Within r2SCAN, trigonal BaBPO$_{5}$ in P3$_{2}$21 is found to have a D$_{calc}$ of 4.19 g/cm³, a formation energy with respect to competing phases of -21 meV/atom and an atomisation energy per atom of 6.11 eV/atom.
a (110)-oriented cubic LiAuIn$_{2}$ surface in Fm-3m was studied in r2SCAN+rVV10 (remark: perhaps lowered by a distortion), where its surface energy per unit area equals 0.6 J/m².
SnTeO4F2 in P-421m was studied in HSEsol, where its mean atomic volume equals 13 Å³/atom.
a (210)-oriented tetragonal BaSrAlTaO$_{6}$ surface in P4/nmm was studied in r2SCAN, where its surface energy per unit area equals 1.3 J/m².
Within r2SCAN, tetragonal CaY$_{4}$Bi$_{5}$ in I4/m is found to have a mean atomic volume of 32 Å³/atom.
cubic Li$_{2}$AuSn in F-43m was studied in r2SCAN, where its enthalpy of formation equals -0.5 eV/atom.
A dilute Cu solute in Zr3SiN in Cmcm was studied in r2SCAN, where its enthalpy of solution of Cu equals -0.17 eV, its solution enthalpy ΔH$_{sol}$ of Cu at the solid solubility limit equals 0.31 eV, its V(cell with one Cu solute) − V(pristine cell) equals 0.9 Å3 and its solution enthalpy difference (at saturation minus from the element) equals 0.49 eV.
a (100)-oriented triclinic Fe$_{4}$As$_{5}$Se$_{3}$ surface in P1 (slab: large) was studied in r2SCAN, where its adsorption energy E$_{ads}$ of H at the r2SCAN level equals 0.03 eV, its adsorption energy E$_{ads}$ of O at the r2SCAN level equals 0.98 eV and its r2SCAN-calculated ΔΔE_ads(H − O) equals -0.96 eV.